First-principles data

At the transition-state theory on optB88-vdW//r2SCAN+rVV10 level, the reaction LaCp3 → La(C5H5)2* + C5H5* (LaCp3 = tris(cyclopentadienyl)lanthanum) on amorphous HfO2 surface bearing 6.7 OH groups per nm² (10 Pa gas pressure, 1.19 nm² cell) (remark: r2SCAN+rVV10 missed its lab check on sticking probabilities; one patch of a glass that a learned potential made; the product can fall back, so it assumes a further step that takes 1 s; with estimated vibrations) shows a log10(r_net / s⁻¹) per site at 150 °C, competing reactions neglected of -2.2, a log10(r_net / s⁻¹) per site at 250 °C, competing reactions neglected of -2.0, a log10(r_net / s⁻¹) per site at 350 °C, competing reactions neglected of -3.6 and a log10(r_net / s⁻¹) per site at 450 °C, competing reactions neglected of -5.2.